Computed values

r²SCAN+rVV10 gives In-doped wurtzite GaN with In on 50% of cation sites (zero stress, one Ga24In24N48 special quasirandom structure (SQS)) an average Bader charge per Ga atom of 1.65 e, an average Bader charge per In atom of 1.56 e and an average Bader charge per N atom of -1.61 e.
rev-vdW-DF2 gives the reaction Al(CH3)3Cl* + TiCl3* → Al(CH3)2Cl* + Ti(CH3)Cl3* on Al-terminated γ-TiAl(110) (remark: this method puts whole depositions too far uphill) a surface reaction energy ΔE, each adsorbate in its own cell of -0.93 eV.
LDA on rescaled PBEsol geometries gives the surface step with line direction [1-10] on the (110) plane of nickel monoaluminide in Pm-3m, cubic (single-height step on vicinal (2 2 -1) with 5.7 Å wide terraces, no reconstruction, PBEsol lowest-energy edge at midpoint chemical potentials, minimum coordination number 7 at Al, 0.5 extra Al atoms per repeat unit with respect to the bulk and terraces) (remark: the same calculation in r2SCAN+rVV10 missed its lab check) a step-edge formation energy per repeat (Δμ at the centre of the window between the elemental limits) of 478 meV, a formation energy per unit length of step edge (chemical potentials centered between the pure-element bounds) of 119.1 meV/Å, a nickel-rich step-edge formation energy per repeat (μ_Ni at its pure-element value) of 833 meV and an aluminum-rich step-edge formation energy per repeat (μ_Al at its pure-element value) of 123 meV.
DD-r²SCAN predicts that Sc on B's site in BN in F-43m (in its lowest form at each charge) (remark: not checked against measurements) has a defect relaxation volume for q = 0 of 13.5 Å3, a strain derivative of the formation energy in charge state 0 under tensile biaxial strain in the (001) plane of -543 meV/% and a strain coefficient of the formation energy for uniaxial stress along [110], tension positive, charge state q = 0 of -274 meV/%.
PBE0-D3(BJ)//ωB97X-D3(BJ) predicts that the gas-phase dissociation ZnCpEt → ZnEt + Cp (remark: not checked against measurements) has a D_0 of 2.93 eV.
r²SCAN+rVV10//rev-vdW-DF2 gives the reaction CHCHCHCHCH* → CHCHCHCH* + CH* on N/Ti-terminated TiN(100) (remark: not checked against measurements) a surface reaction energy ΔE, each adsorbate in its own cell of 1.12 eV.
r²SCAN gives Al(Ca) in CaAl4 in I4/mmm, tetragonal a point-defect relaxation volume from a 125-site supercell calculation of -2.9 Å3.
CCSD(T)//ωB97X-D3(BJ) predicts that gaseous MoCp(OH) (name: (cyclopentadienyl)(hydroxo)molybdenum) (remark: not checked against measurements) has a VIE of 6.35 eV, an adiabatic ionisation energy of 6.18 eV, an adiabatic electron affinity (AEA) of 0.49 eV and an anion vertical detachment energy of 0.48 eV.
scalar-relativistic MP2 predicts that an isolated pair of neutral Y and Sb atoms (lowest electronic state found, spin-unrestricted) (remark: unlike r2SCAN's) has a 2M_S at R = 0.4 Å of 2, a 2M_S at R = 0.45 Å of 2 and a 2M_S at R = 1.5 Å of 0.00.
r²SCAN predicts that an O atom (bonded to 2 In and 1 Ga; 2.84 Å from the defect) at interstitial H (charge -1; as H on metal; nearest metals In at 1.9 Å, In at 2.0 Å, Ga at 2.8 Å, Ga at 3.2 Å and In at 3.4 Å) in amorphous In-Ga oxide (In:Ga = 3:1) (remark: not checked against measurements; a learned potential made the glass; usually not the lowest form at this charge; without the cell's charged background, about 0.2 eV higher per unit of positive charge; with the core hole its sign may differ) has an initial-state oxygen 1s core-electron binding energy minus its mean value in the film without defects of 0.05 eV and an O 1s binding energy shift in the initial-state approximation, relative to the same atom without the defect of -0.20 eV.
RPBE at r²SCAN's lattice gives a nearest-neighbor Au(Si)–B(Si) pair in silicon-I (charge 0, Cs but nearly C3v symmetry, local vibrational mode: the highest of 2) (remark: the ground state's spin is unsure; another spin is lower in r2SCAN) a harmonic frequency calculated in the 64-atom host supercell with one k-point of 656 1/cm.
r²SCAN+rVV10 predicts that a Si atom (in C3H9Si; bonded to 3 C, and to O of the surface) of the adsorbed product of the step O-H* + SiMe3(NMe2) → O-SiMe3* + HNMe2 on amorphous Al2O3 with a surface OH density of 7.2 nm⁻² (adsorbed at a surface density of 0.90 × 10¹⁴ per cm²) (remark: one small patch, and a learned potential made the glass; the surface is metastable, as it has a lower form; the product may have lower forms) has a minimum Si–C bond length of 1.87 Å, a longest Si-C bond distance of 1.88 Å, an adsorbate–surface Si–O bond length of 1.62 Å and a vertical offset Δz from the highest non-H atom of the pre-adsorption surface of 0.9 Å.
r²SCAN predicts that C located at the Σ5 (001) twist grain boundary of bcc Mo (most energetically favourable interstice, solute density of one atom per 0.99 nm²) (remark: this method missed its lab check) has a segregation energy relative to an interstitial site in bulk Mo (negative = favorable segregation) of -2.97 eV.
ωB97M-V/SMD//B3LYP-D4 gives the fourth intermediate in the aqueous cleavage of the Si-O bond of Si(OH)3-OAl(OH)2(H2O) (a cluster model of a silicate of Al) by HF (3 further explicit waters, etchant at 1 mol/L, associative path; at this point: adduct) a Wiberg bond order (WBO) of the silicon–oxygen bond to the leaving group of 0.44, a charge of the central Si in Knizia's intrinsic atomic orbital scheme of 1.93 e, a charge of the departing O atom in the intrinsic atomic orbital basis of -0.89 e and a Wiberg bond index of the newly formed Si–F bond of 0.51.
PBE0-D3(BJ)/SMD//B3LYP-D4 with 12 explicit outer waters predicts that the aqueous half-reaction [RuOF3(OH)(H2O)] + 2 e⁻ ⇌ [RuF3(OH)3]²⁻ (remark: the method's mean absolute error on like measurements is 0.19 V; a closed shell was kept, though an open one is lower) has a standard potential E° vs. SHE of 1.53 V.
PBE0-D3(BJ)//ωB97X-D3(BJ) predicts that the gas-phase DEA channel SnH2(thf) + e⁻ → SnH(thf)⁻ (weakly bound fragment complex) + H (thf: tetrahydrofuran) (remark: not checked against measurements) has a thermodynamic energy threshold E_thr at 0 K of 1.69 eV.
HSE06 ΔSCF on r²SCAN+rVV10 geometries predicts that a Hf atom (in Cl3HfMgO; bonded to O and 3 Cl) of the adsorbed product of the step Mg-O-H* + HfCl4 → Mg-O-HfCl3* + HCl (earlier: MgCp2 binds at O-H and loses Cp as CpH, then H2O replaces the grafted group's Cp with OH, releasing CpH) on silanol-terminated SiO2 (α-cristobalite, (101) face) with 4.9 single ≡Si–OH sites per nm² (adsorbed at a surface density of 0.61 × 10¹⁴ per cm²) (remark: not checked against measurements; the product may have lower forms; less sure for a transition metal in a compound) has a XPS chemical shift of Hf 4f7/2 vs. Hf bonded to 4 Cl in HfCl4(g) of -1.71 eV.
PBE0-D3(BJ) on r²SCAN+rVV10 geometries predicts that the reaction Si-N + NH3 → Si-NH2 + H-N of one molecule with one Si-N bond in amorphous Si4O5N2 (at one 1.71 Å bond picked as typical, with the attacked Si bonded to 1 O and 3 N, and the leaving N to 3 Si at angles of 113° and 119° to the bond) (remark: barely checked against measurements; a learned potential made the glass; other bonds change too; probably about 0.2 eV too low, to judge by coupled cluster on molecules; includes the molecule's move from another atom, where it may react more easily; the attacked bond doesn't fully break) has an activation barrier ΔE‡ referenced to the molecule's most stable precursor state at the bond of 2.55 eV.
ωB97M-V//ωB97X-D3(BJ) gives the gas-phase ion-pair formation e⁻ + GaH2(OtBu) → GaH(OtBu)⁺ + H⁻ + e⁻ (remark: not checked against measurements) a thermodynamic energy threshold E_thr at 0 K of 9.25 eV.
r²SCAN+rVV10 predicts that the added Zr atom (originally bonded to 6 F) carrying 4 Cl (the surface has 4 F fewer) on β-phase ZrF4(100) with a single added ZrF4 unit (1.54 nm² slab cell) (remark: a state may be metastable) has an atoms-in-molecules (AIM) Bader charge of Zr of 2.49 e, a Q_Bader(ligands, total) of -2.34 e, a displacement of the Zr atom away from the surface of 1.03 Å, a shortest Zr-surface bond distance, d_min of 2.20 Å and a remaining surface coordination of the Zr atom, ligands excluded of 2.
RPBE//rev-vdW-DF2 predicts that the reaction Ni(EtCp)2(g) + 2 SiH3CH3(g) → NiSi2(s) + 2 cyclo[C(CCH2)CHCHCHCH](g) + 6 H2(g) + 2 CH3(g) (remark: this method missed its lab check, putting depositions too far uphill) has an electronic energy of reaction of 7.81 eV, a reaction free energy at 200 °C with each gas at 1 bar of 2.38 eV, a reaction free energy at 300 °C with each gas at 1 bar of 1.47 eV and a reaction free energy at 400 °C with each gas at 1 bar of 0.55 eV.
r²SCAN+rVV10//rev-vdW-DF2 predicts that the Co(0001) surface with adsorbed single Co atoms (slab cell with a surface area of 0.85 nm²) (remark: not checked against measurements; lies above a mixture of thinner and denser layers in rev-vdW-DF2) has a mean energy of formation per adsorbate from Co(s) at 4.7 per nm² of 0.72 eV and a mean energy of formation per adsorbate from Co(s) at 7.1 per nm² of 0.61 eV.
transition-state theory on r²SCAN+rVV10 predicts that the reaction N-H* + butanal → N-(butanal·H)* on AlN(0001) with 75% of the surface Al atoms bearing NH2 and 25% bearing NH3 (1.00 nm² supercell, gas pressure 10 Pa) (remark: this method missed its lab check on sticking probabilities; a lower, reacted state exists; the polar slab has an unscreened field; the product can fall back, so it assumes a further step that takes 1 s) has a log10 of net reaction events per site per second at 150 °C, disregarding competing reactions of -15.9, a log10 of net reaction events per site per second at 250 °C, disregarding competing reactions of -15.7, a log10 of net reaction events per site per second at 350 °C, disregarding competing reactions of -15.6 and a log10 of net reaction events per site per second at 450 °C, disregarding competing reactions of -15.6.
HSE06 on r²SCAN geometries gives an extra In atom in organosilicate glass (SiCOH) with one methyl group to each Si (averaged over the lowest-energy site in each cell) (remark: not checked against measurements; the glass is a bond-switching model; inside a band) a trap level Et − Ev (2+/+) of -0.15 eV.
HSE predicts that an O vacancy near the interface of amorphous HfO2 on amorphous InGaZn4O7 (5.5 Å into the amorphous InGaZn4O7 from interface 1, at a site bonded to 1 In + 3 Zn) (remark: one site in one model; one charge is only metastable; the glass itself may hold the carrier; a nearby site is lower; a lower state of another sort isn't counted; not converged with the cell's size; a lower structure may be missing; this method missed its lab check; includes rebonding) has an optical (vertical) transition level ε_opt(+1→+2) with respect to the valence band maximum of amorphous InGaZn4O7 of 1.74 eV, an ionic relaxation energy in charge state +2 after a vertical transition from charge state +1 of 1.02 eV and a configuration coordinate displacement ΔQ for the +2/+1 transition of 5.6 amu^½ Å.
r²SCAN+rVV10 predicts that a gain peak (mostly the N-H stretch of hydrogen-bonded NH bonded to Hf and Si) in the infrared difference spectrum (after less before, reacting groups only, field normal to the surface, 20 cm-1 line width) of the step N-H* + Hf(MeCp)2Me(OMe) → N-Hf(MeCp)2(OMe)* + CH4 on β-Si3N4(0001) with 6.0 NH2 and 6.0 NH per nm² (1.5 nm² cell) (remark: not checked against measurements; the product may have lower forms) has an IR intensity gain per cell, expressed as a single line of equal peak height of 60 km/mol.
ωB97M-V/SMD//B3LYP-D4 with 12 explicit outer waters and a learned potential's vibrations predicts that the aqueous conversion of [RuO2F(OH)2]⁻ (trigonal bipyramidal, singlet) to [RuO2F(OH)2(H2O)]⁻ (octahedral, triplet) (stoichiometry completed with H₂O(l)) (remark: not checked against measurements; unsure by about 10 kJ/mol; a closed shell was kept, though an open one is lower) has a ΔG⦵ at 25 °C of 23.0 kJ mol⁻¹.
ωB97M-V//ωB97X-D3(BJ) predicts that the gas-phase dissociation Ru(allyl)Br(CO)2⁻ → Ru(allyl)Br(CO)⁻ + CO (remark: not checked against measurements) has an energy change on dissociation at 0 K of 1.31 eV.
DFT-LDA predicts that a 5-layer stack of WSe2 in AbA CaC BcB CbC BaB stacking (registry given bottom first, anions in caps) (remark: not checked against measurements) has a unit-cell parameter frozen at the single-layer value of 3.252 Å, a ΔV (top vacuum − bottom vacuum) of 65.5 mV and an out-of-plane 2D polarisation (positive upwards) of 0.580 pC/m.
HSE predicts that polar orthorhombic (Pca21) ZrO2 with Y on 12.5% of the cation sites and Mo on 6.25% of the cation sites (stress-free, one Zr26Y4Mo2O64 SQS, monodomain, 1 = long axis, 3 = polarization direction with fluorite as the nonpolar reference) (remark: not checked against measurements) has an e33 of -2.02 C m⁻², an e31 of -3.03 C m⁻², an e32 of -2.17 C m⁻², an e15 of -0.43 C m⁻² and an e24 of 0.38 C m⁻².
scalar-relativistic CCSD(T) predicts that the V + Se system (two neutral atoms in free space) (b = 0 trajectory on the lowest electronic state found, as a function of relative translational energy) (remark: not checked against measurements; less sure, as one determinant describes the pair poorly) has an internuclear separation at closest approach for E = 30 eV of 1.287 Å.
LC-ωPBE-D3(BJ)/SMD//B3LYP-D4 predicts that the cleavage by aqueous H3PO4 of the Zr–N bond in a Zr(OH)3-NH2 cluster modeling the oxidized surface of zirconium nitride (3 further explicit waters, etchant at 1 mol/L, a second alternative to the lowest path found, a path on which the metal first binds the new group) (remark: this method missed its lab check; rough, as a constrained structure stands in for a saddle; the metal has fewer neighbors than in many solids, so may react far more easily than its film; the metal may hold too few waters; ωB97M-V's barriers on metals are below measured ones) has a Gibbs free energy barrier at 25 °C (largest rise from the reactants or any preceding minimum) of 71.2 kJ mol⁻¹.